With HSE06+D3(BJ), we obtain for Sn2TaSe4Te2 (space group C2/m) (-1% biaxial strain in the (001) plane) a DOS within ~0.2 eV of E<sub>F</sub> of 0.207 states/eV per atom, an E(ε) − E(0) of 1.141 meV atom⁻¹ and a half-trace of the in-plane stress tensor (compression negative) of -0.763 GPa.
With optB88-vdW, we obtain for In2Te (space group Cmcm) (+2% biaxial strain in the (100) plane, other dimensions held) a DOS within ~0.2 eV of E<sub>F</sub> of 0.409 states/eV per atom.
With LAK, we obtain for Ge<sub>2</sub>Se (space group Cmcm, No. 63) (at 2 GPa) a DOS within ~0.2 eV of E<sub>F</sub> of 0.011 states/eV per atom.
With DFT-LDA, we obtain for CuVO3 (space group Cmcm) a DOS within ~0.2 eV of E<sub>F</sub> of 0.285 states/eV per atom.